Computed values

ωB97X-D3(BJ) gives gaseous AsO2I⁺ (doublet, cation of: iododioxoarsenic) a distance from the As centre to the nearest ligand O atom of 1.579 angstrom, a longest As(center)–O(ligand) distance of 1.718 angstrom, an As–I interatomic distance of 2.382 angstrom, a minimum bond angle θ(I–As–O) of 104 degrees, a max. bond angle I-As-O of 134 degrees and an O–As–O valence angle of 122 degrees.